DFT results

Within rev-vdW-DF2, BC/δ-Ni2Si(100) (Ni-terminated, axes b < a < c) is found to have a net Bader charge on the adsorbate of -1.57 e, a work function change on adsorption (one adsorbate per 1.05 nm²) of -0.04 eV and a highest harmonic wavenumber of the adsorbate of 1274 cm-1.
the reaction GaHI(g) → GaI(g) + H(g) was studied in ωB97M-V//ωB97X-D3(BJ) (remark: not checked against measurements), where its bond dissociation energy at 0 K equals 1.02 eV.
A free-standing 0.56 nm diameter [10-10] nanowire of Co in P63/mmc (10 atoms per repeat) was studied in r²SCAN on rescaled PBEsol geometries (remark: a lower magnetic state may have been missed), where its density of states at the Fermi level equals 0.636 states/(eV atom).
Within rev-vdW-DF2//r²SCAN+rVV10, the reaction RuO4 → RuO2* + O* + O* (in which further bonds part too) on TiN (100), bare (1.16 nm² cell) (remark: r2SCAN+rVV10 missed its lab check on barriers; a higher saddle may lie on the way; other bonds change too; the adsorbed molecule has a nearly broken bond) is found to have an activation barrier (from the adsorbed state) of 1.67 eV.
The Sn–C complex (Sn_Si–C_Si) in diamond cubic elemental silicon in Fd-3m (charge 0, C3v symmetry, local vibrational mode: the highest of 2, 2-fold degenerate) was studied in PBEsol at r²SCAN's lattice, where its harmonic wavenumber (64-site cell, one k-point) equals 636 cm-1.
Within RPBE, migration of the Pt_Mo–Va_Mo pair in bcc molybdenum (path: the lowest for long-range travel) (remark: a rival form or path lies close; the same calculation in PBEsol missed its lab check) is found to have a lowest principal value of the saddle's elastic dipole less the ground state's orientation average (positive if it expands the crystal) of -3.2 eV, a middle principal value of the saddle's elastic dipole less the ground state's orientation average (positive if it expands the crystal) of 0.9 eV and a highest principal value of the saddle's elastic dipole less the ground state's orientation average (positive if it expands the crystal) of 4.7 eV.
A Mo interstitial (Mo_i) in zincblende aluminium arsenide was studied in HSE06 (remark: a lower state may be missing; this method missed its lab check), where its highest stable charge equals 2 e and its lowest stable charge equals 0.00 e.
An N atom (bonded to 2 C, and to Si of the surface) of intact adsorbed pyridine on amorphous Si3N4 surface with 4.3 NH2 and 4.3 NH groups per nm² (coverage 0.86 per nm²) was studied in r²SCAN ΔSCF on r²SCAN+rVV10 geometries (remark: its lab check passed, but had no case like this; one small patch, and a learned potential made the glass; the surface is metastable, as it has a lower form; less sure, as electrons probably drifted into a level that the hole pulls down), where its core-level N 1s binding energy (from the vacuum level of the adsorbate-free surface, calibrated to one measured line) equals 404.14 eV, its core-level N 1s binding-energy shift (relative to the substrate's own line) equals 3.12 eV and its final-state (screening) part of the N 1s shift (relative to the substrate's own line) equals 0.25 eV.
layered hexagonal (held flat) ZnO with Sr on 33.3% of the cation sites (stress-free, one quasi-random Zn32Sr16O48 cell) was studied in r²SCAN (remark: not checked against measurements), where its lattice constant a equals 3.636 Å and its lattice constant c equals 4.937 Å.
An In atom (bonded to 6 O; 3.55 Å from the defect) at an O vacancy (charge 0; the missing O was bonded to 3 In and 1 Ga; nearest metals In at 1.8 Å, In at 2.0 Å, In at 2.2 Å, Ga at 2.4 Å and Ga at 3.3 Å) in a-InGaZnO4 was studied in r²SCAN (remark: such values missed their lab check, which had only other elements; a learned potential made the glass), where its quadrupole coupling C_Q of ¹¹⁵In equals 219 MHz and its field-gradient asymmetry η equals 0.62.
the gas-phase reaction SiH2I2 → SiI2 + H2 was studied in optB88-vdW//PBE0-D3(BJ) (remark: not checked against measurements), where its reaction enthalpy at 298 K equals 108.2 kJ/mol.
Zn segregant at the Ti-terminated Cu(111)/TiN(111) coincidence interface (most stable site, one solute atom per 0.66 nm², matched at 4:3 surface cells, rotated by 30°, TiN strained by -2.4% and -2.4%) was studied in r²SCAN (remark: an idealized interface, with no sites tried inside the TiN), where its shortest Zn-Cu distance from the solute equals 2.41 Å, its shortest Zn-Ti distance from the solute equals 2.79 Å, its Hirshfeld magnetic moment of the Zn solute equals 0.00 μB and its Voronoi volume of the Zn solute equals 12.5 Å³.
Within harmonic transition-state theory on RPBE//rev-vdW-DF2, SiHOH(ads) → SiOH(ads) + H(ads) on Si-terminated tetragonal MoSi2(112) is found to have a log10 of the forward rate constant in s⁻¹ (200 °C) of 5.2, a log10 of the forward rate constant in s⁻¹ (300 °C) of 6.5 and a log10 of the forward rate constant in s⁻¹ (400 °C) of 7.4.
Within rev-vdW-DF2, In in place of one Nb atom 4.6 Å below the Nb(110) surface (remark: this method missed its lab check on pure metals) is found to have a substitution energy (In taken from gaseous InH3 minus 3/2 H2, Nb returned to solid Nb) of -2.26 eV.
a shorted capacitor of polar (Pca21) ZrO2 (001) between W(110) electrodes (6 cation planes thick, bcc W strained to fit the film, abrupt single-domain model, polarization counted from cubic fluorite) was studied in TASK on r²SCAN+rVV10 geometries (remark: the same calculation in HSE06 missed its lab check; the film is so thin that its interfaces distort its middle), where its electron barrier (interface that the polarization points away from) equals 1.88 eV, its electron barrier (interface that the polarization points toward) equals 2.07 eV, its hole barrier (interface that the polarization points away from) equals 3.28 eV and its hole barrier (interface that the polarization points toward) equals 3.09 eV.
Within scalar-relativistic LDA, a pair of neutral Cl and Bi atoms in vacuum (lowest electronic state found, relative to the separate atoms) (remark: not checked against measurements; lacks spin-orbit coupling, which matters here) is found to have an interaction energy (1 Å apart) of 173.4 eV, an interaction energy (1.1 Å apart) of 115.5 eV, an interaction energy (1.2 Å apart) of 77.36 eV, an interaction energy (1.3 Å apart) of 51.35 eV, an interaction energy (1.4 Å apart) of 33.36 eV and an interaction energy (1.5 Å apart) of 20.89 eV.
C49 titanium disilicide (r2SCAN structure, axes a < c < b) was studied in r²SCAN, where its mean Fermi velocity equals 5.10 ×10⁵ m/s.
a free-standing (001) slab of monoclinic (P21/c) HfO2 with 6 cation layers (2×1 cell, bare, doped with 1 Si for Hf per 53 Å² cell, dopants in the second cation layer) was studied in r²SCAN on r²SCAN+rVV10 geometries (remark: the same calculation in r2SCAN+rVV10 missed its lab check), where its segregation energy from the film's middle (negative if favorable) equals -0.452 eV per Si.
Within RPBE-D3//r²SCAN+rVV10, HF adsorbed on hydroxylated monoclinic HfO2(001), with 7.6 bridging OH per nm² (coverage 0.95 per nm², reacted: split into F (on Hf) and H (on O), 1 F-H bond opened) (remark: not checked against measurements; other products may be lower) is found to have a reactive adsorption energy from the gas (negative if exothermic) of -1.25 eV.
An O atom (bonded to 1 In and 3 Zn; 3.74 Å from the defect) at interstitial H (charge -1; as a hydroxyl; nearest metals Zn at 2.5 Å, Zn at 2.5 Å, In at 2.5 Å, Zn at 2.6 Å and Zn at 2.8 Å) in amorphous oxide of In and Zn in the atomic ratio 1:2 was studied in HSE06 on r²SCAN geometries (remark: such values missed their lab check; a learned potential made the glass; metals trap two of the electrons, and in HSE06 such forms are almost never as stable as charge +1), where its quadrupole coupling C_Q of ¹⁷O equals 2.11 MHz.
Within r²SCAN+rVV10, the reaction Cu(Me2amd)* + H(Me2amd)(g) → Cu(Me2amd)2* + 0.5 H2(g) (Me2amd = N,N'-dimethylacetamidinate) at the added Cu atom (originally bonded to 3 Cu) on adatom-bearing Cu(111) (1.37 nm² cell) (remark: not checked against measurements) is found to have a reaction energy of the ligand's uptake of -1.44 eV.
Within r²SCAN+rVV10, Cl-adsorbed Pt(111) (θ = 5.0 Cl/nm², initially adsorbate-free surface) (0.80 nm² cell) (remark: r2SCAN+rVV10's magnetism here may be an artefact) is found to have a number of broken back bonds in the cell of 0.0.
the reaction NH3* → NH2* + H* on Ru(0001) precovered with 1.3 dmbd per nm² (1.59 nm² cell, dmbd: 2,3-dimethylbutadiene) was studied in optB88-vdW//rev-vdW-DF2 (remark: the same calculation in rev-vdW-DF2 missed its lab check on clean surfaces' barriers; any barrier to entering the layer is left out), where its energy of the transition state relative to the gas-phase reactant equals 0.23 eV.
the reactant complex (RC) for WF6 + Si(NH2)4 → W(NH2)F5 + SiF(NH2)3 in the gas phase (singlet; second reactant: a molecular model of an amino group; surface modeled: silicon nitride) was studied in ωB97X-D3(BJ), where its entropy at 298 K and 1 bar relative to the separated reactants equals -158.1 J/(mol K) and its total Hirshfeld charge on the first reactant's atoms equals -0.27 e.
Within r²SCAN-D4//ωB97X-D3(BJ), the gas-phase EI fragmentation TiCl(NH2)3 + e⁻ → [Ti(NH2)3]⁺ + Cl + 2e⁻ (remark: not checked against measurements) is found to have a thermochemical threshold energy at 0 K of 10.91 eV.
Al(CH2CHCH2)I2 on Al/Rh-terminated RhAl(110) was studied in rev-vdW-DF2 (remark: some starts fell apart, so it may be short-lived), where its zero-point energy change on adsorption equals 0.01 eV, its net Bader charge on the adsorbate equals 0.29 e, its work function change on adsorption (one adsorbate per 1.01 nm²) equals -0.62 eV and its highest harmonic wavenumber of the adsorbate equals 3060 cm-1.
Within PBEsol on rescaled r²SCAN geometries, F trapped at a vacancy of Si in CoSi in P213 (F next to 6 Co and 3 Si, including the vacancy's formation, F taken from F2 gas, removed Si referred to the pure element) (remark: not checked against measurements) is found to have a solution energy (without zero-point energy) of 2.54 eV and a solution energy (with zero-point energy from r2SCAN) of 2.55 eV.
Within ωB97M-V//ωB97X-D3(BJ), the gas-phase dissociative ionization e⁻ + Ta(NtBu)(NMe2)2 → Ta(NMe2)2 + NtBu⁺ (rearranged) + 2 e⁻ (remark: not checked against measurements) is found to have a thermochemical threshold energy at 0 K of 11.82 eV.
Within B2GP-PLYP-D3(BJ)//ωB97X-D3(BJ), the gas-phase dissociative ionization e⁻ + GaH(OEt) → Ga(OEt) + H⁺ + 2 e⁻ (remark: not checked against measurements) is found to have a thermochemical threshold energy at 0 K of 14.57 eV.
Within PBEsol, ML SnTe (structure type: SnS) (at +2% biaxial strain, uniform polarization reversal at fixed lattice) (remark: not checked against measurements) is found to have a switching barrier of 0.53 meV per 4-atom cell.
Within r²SCAN on r²SCAN+rVV10 geometries, one Ar atom in densified a-SiO2 (remark: not checked against measurements; the glass is a bond-switching model) is found to have a barrier to permeation (highest point of the easiest path through the glass, relative to the free gas, median over 5 cells) of 2.48 eV and a barrier to diffusion (highest point of the easiest path through the glass, relative to the lowest site, median over 5 cells) of 2.19 eV.
Within r²SCAN+rVV10, the ligand transfer O* + SOCl2 → O-SOCl* + Cl*, which hands Cl to a top Zr atom (originally bonded to 6 O) on ZrO2(-111) (monoclinic phase, bare surface) (1.33 nm² cell) (remark: not checked against measurements; the ligand ends on another atom) is found to have a reaction energy (from the separated reactants to the product) of -3.24 eV.